Computed values

A surface As atom (bonded to 2 Ga and In, and to Si of the adsorbate; 0.5 Å below the adsorbate-free surface's top heavy atom) beside reacted SiCl4 (split into Cl3Si (on As) and Cl (on Ga)) on bare In₀.₅Ga₀.₅As (110) substrate (coverage 0.69 per nm²) was studied in PBEsol ΔSCF on r2SCAN+rVV10 geometries (remark: its lab check passed, but had no case like this; the alloy is an ordered stand-in; its calibration, in a metal, may not carry over; other products may be lower), where its core-level As 3d5/2 binding energy (from the vacuum level of the adsorbate-free surface, calibrated to one measured line) equals 46.15 eV.